Computed values

r²SCAN on HSE06 geometries predicts that the fluorine-vacancy pair (F(O)–V(Al)) in alpha-alumina (charge 0, spin 1, about C1 symmetry, nucleus: Al with 6 O at 1.84 to 2.00 Å, 1.87 Å from the atom with the most spin) has an aluminum-27 nuclear quadrupole coupling eQV_zz/h of -1.92 MHz and a spin-up minus spin-down electron count in the atom's Voronoi cell of -0.005 electrons.